Simulation summary

Calculations on ScInF4 (space group C2/c) with DD-RSH-CAM yield a calculated bandgap energy of 4.75 eV.

Calculations on AgRaSF (space group P4/nmm) with HISS yield an elastic-constant Debye temperature TD of 222.8 K.

With PET-MAD-S 1.6 (machine-learned potential), we obtain for In₂CsClBr₂ (space group I4/mmm) a formation energy from the elements of -1.28 eV/atom.

With HSE06, we obtain for LiAcPb2Se4 (space group I4/mmm) a calculated bandgap energy of 1.20 eV.

With r²SCAN-L, we obtain for Bi2Te3-type diindium tritelluride an electronic DOS in a window of about ±0.2 eV centered on the Fermi energy of 0.249 states/eV per atom.

With rVV10, we obtain for VYS₄ (space group P-1) (at 2 GPa) a calculated bandgap energy of 1.11 eV.

Calculations on MgCdHg2S4 (space group P3m1) with PET-OMAD-S+D3(BJ) (machine-learned potential) yield a formation energy from the elements of -0.66 eV/atom.

With r2SCAN, we obtain for YLi₃Sb₂ (space group P-3m1) a formation energy from the elements of -0.99 eV/atom.